DFT results

monoclinic zirconia, substitutional Cl impurity at the O site, charge 0, spin 1/2, on the O site with 3 Zr at a mean 2.09 Å, about C1 symmetry, nucleus: Zr with 7 O at 2.06 to 2.30 Å, 3.3 Å from the atom with the most spin
functional: DD-PBE0 on HSE06 geometries
remark: hardly checked against measurements for such a metal; much of the isotropic part may be the PAW potential's error; the isotropic part is numerically unsure by about 3 MHz; the orbital term is left out, and may be large; the isotropic part lacks core polarization
⁹¹Zr isotropic hyperfine coupling constant: 4.80 MHz